Calculated properties

compound; case; method; remark; adsorption energy (negative if bound) [eV]
EtOH adsorbed on bare α-quartz SiO2(0001), closed by siloxane bridges; molecular adsorbate, areal density 0.70 nm⁻²; RPBE-D3//r2SCAN+rVV10; not checked against measurements; -0.32